Simulation summary

r²SCAN+D3(BJ) run on monoclinic TaNb₂VO₁₀ (Pm), uniaxially strained by +1.5% along [100], zero transverse strain finished: energy relative to the unstrained cell = 1.353 meV/atom, uniaxial stress, positive in tension = 2.911 GPa
PBE run on Mo2SeTe3, sheet, +1% uniaxial strain along a shortest lattice vector finished: energy relative to the unstrained cell = 0.791 meV/atom, uniaxial stress, positive in tension = 0.807 N/m
PET-MAD-S 1.6 (machine-learned potential) run on Pb2SnTiO6 (Fm-3m), -2.25% biaxial strain in the (001) plane finished: energy relative to the unstrained cell = 14.37 meV/atom, mean in-plane stress, positive in tension = -8.307 GPa
PET-MAD-S 1.6 (machine-learned potential) run on monoclinic Sc₄In₃YN₈ (Pm), biaxially strained by -0.8% in the (001) plane finished: energy relative to the unstrained cell = 2.116 meV/atom, mean in-plane stress, positive in tension = -3.527 GPa
PBE+D3(BJ) run on trigonal Al₂Se₃ (P3̄m1), uniaxially strained by +2.4% along [11̄00], zero transverse strain finished: energy relative to the unstrained cell = 4.806 meV/atom, uniaxial stress, positive in tension = 3.007 GPa
EAM (force field) run on tetragonal WMoCuAl₅ (P4/mmm), biaxially strained by -3% in the (110) plane finished: energy relative to the unstrained cell = 18.13 meV/atom, mean in-plane stress, positive in tension = -6.194 GPa
GFN1-xTB (tight binding) run on bct Sn (I4/mmm), -3.6% strain applied along the [100] axis finished: energy relative to the unstrained cell = -15.01 meV/atom, uniaxial stress, positive in tension = 7.263 GPa
MACE-MPA-0 (machine-learned potential) run on orthorhombic PtSi, biaxially strained by -1.2% in the (001) plane finished: energy relative to the unstrained cell = 3.506 meV/atom, mean in-plane stress, positive in tension = -3.158 GPa
CHGNet 0.3.0 (machine-learned potential) run on HfSnSeS3, sheet, +2% uniaxial strain along a shortest lattice vector, other dimensions held finished: energy relative to the unstrained cell = 1.407 meV/atom, uniaxial stress, positive in tension = 0.549 N/m
MACE-MPA-0 (machine-learned potential) run on monoclinic ZnAl₂P₂I₂ (C2), biaxially strained by +2% in the (001) plane finished: energy relative to the unstrained cell = 3.915 meV/atom, mean in-plane stress, positive in tension = 1.051 GPa
PBEsol run on orthorhombic ordered W₀.₂₅Mo₀.₇₅Ru₃ (Pmm2), uniaxially strained by -3% along [001], zero transverse strain (remark: doubtful) finished: energy relative to the unstrained cell = 23.64 meV/atom
PET-OMat-S (machine-learned potential) run on monoclinic Ge₉SnSi₂ (Cm), +3% strain applied along the [010] axis finished: energy relative to the unstrained cell = 6.511 meV/atom, uniaxial stress, positive in tension = 2.885 GPa
PET-OMAD-S (machine-learned potential) run on trigonal TaNbCN (P3m1), biaxially strained by -1.2% in the (0001) plane finished: energy relative to the unstrained cell = 2.979 meV/atom, mean in-plane stress, positive in tension = -2.975 GPa
PBEsol run on orthorhombic ordered InP₀.₅As₀.₅ (Pmm2), (001) plane strained biaxially by +4.5%, remaining dimensions unchanged finished: energy relative to the unstrained cell = 39.73 meV/atom, mean in-plane stress, positive in tension = 4.846 GPa
EAM (force field) run on NiAl7 (C2/m), -0.75% biaxial strain in the (001) plane finished: energy relative to the unstrained cell = 0.739 meV/atom, mean in-plane stress, positive in tension = -1.045 GPa
PBE+D3 run on monoclinic ordered SnS₁.₅Se₀.₅ (Cm), biaxially strained by -1.5% in the (100) plane finished: energy relative to the unstrained cell = 4.851 meV/atom, mean in-plane stress, positive in tension = -2.150 GPa
MACE-MPA-0 (machine-learned potential) run on ordered SnPtS₂Te₁.₅Se₀.₅, two-dimensional crystal, +1.5% uniaxial strain along the shortest lattice vector finished: energy relative to the unstrained cell = 1.598 meV/atom, uniaxial stress, positive in tension = 0.833 N/m
GFN1-xTB (tight binding) run on monoclinic PdNi₃Si₄ (Pm), -0.5% strain applied along the [100] axis (remark: doubtful: it relaxed to a cell whose proportions differ from the given one's by over 8%) finished: energy relative to the unstrained cell = 0.195 meV/atom, uniaxial stress, positive in tension = -0.443 GPa
SevenNet-l3i5+D3(BJ) (machine-learned potential) run on rhombohedral LaYAl₂O₆ (R32), +1% strain applied along the [0001] axis finished: energy relative to the unstrained cell = 1.058 meV/atom, uniaxial stress, positive in tension = 3.184 GPa
PET-OMAD-S (machine-learned potential) run on orthorhombic PbZrS₃ (Pnma), biaxially strained by -3.6% in the (010) plane finished: energy relative to the unstrained cell = 13.96 meV/atom, mean in-plane stress, positive in tension = -2.948 GPa
PET-OMat-S (machine-learned potential) run on MoPt2-type VPt₂, biaxially strained by +1.2% in the (100) plane finished: energy relative to the unstrained cell = 5.637 meV/atom, mean in-plane stress, positive in tension = 5.083 GPa
PBEsol run on Na2SiO3 (Cmc21), +1.2% biaxial strain in the (010) plane finished: energy relative to the unstrained cell = 1.120 meV/atom, mean in-plane stress, positive in tension = 1.338 GPa
PET-OMat-S (machine-learned potential) run on C15 NbCo₂, biaxially strained by +3% in the (001) plane finished: energy relative to the unstrained cell = 21.93 meV/atom, mean in-plane stress, positive in tension = 8.774 GPa
PET-OMAD-S (machine-learned potential) run on tetragonal KCuH₃ (I4/mcm), biaxially strained by +3% in the (001) plane finished: energy relative to the unstrained cell = 3.167 meV/atom, mean in-plane stress, positive in tension = 1.430 GPa
PBE+D3 run on CuGaS2 (P3m1), -3% biaxial strain in the (0001) plane, other dimensions held finished: energy relative to the unstrained cell = 20.50 meV/atom, mean in-plane stress, positive in tension = -6.040 GPa
revPBE+D3 run on GaInPSb (R3m), -0.8% uniaxial strain along [0001] finished: energy relative to the unstrained cell = 0.595 meV/atom, uniaxial stress, positive in tension = -0.841 GPa
PET-OMAD-S (machine-learned potential) run on monoclinic ZrTi₂N₃ (P2/m), +2.4% strain applied along the [010] axis finished: energy relative to the unstrained cell = 5.864 meV/atom, uniaxial stress, positive in tension = 7.693 GPa
MACE-MPA-0+D3(BJ) (machine-learned potential) run on tetragonal LiBiO₂ (P4mm), biaxially strained by +3% in the (100) plane (remark: doubtful: the cell's symmetry or starting geometry may have kept it from a lower structure) finished: energy relative to the unstrained cell = 0.548 meV/atom, mean in-plane stress, positive in tension = 0.242 GPa
r²SCAN+rVV10 run on hexagonal LaCrGe₃ (P6₃/mmc), biaxially strained by -1% in the (0001) plane (remark: doubtful) finished: energy relative to the unstrained cell = 3.175 meV/atom, mean in-plane stress, positive in tension = -2.630 GPa
MACE-MPA-0 (machine-learned potential) run on TiNI, two-dimensional crystal, +2% uniaxial strain along the shortest lattice vector finished: energy relative to the unstrained cell = 2.769 meV/atom, uniaxial stress, positive in tension = 1.891 N/m
r²SCAN run on LaTaO4 (Cmc21), +3% shear strain between [100] and [010] finished: energy relative to the unstrained cell = 2.203 meV/atom, shear stress = 1.737 GPa
PET-MAD-S 1.6 (machine-learned potential) run on hexagonal CoNi₄Cu₅ (P6̄m2), (0001) plane strained biaxially by -2.25%, remaining dimensions unchanged finished: energy relative to the unstrained cell = 17.40 meV/atom, mean in-plane stress, positive in tension = -12.21 GPa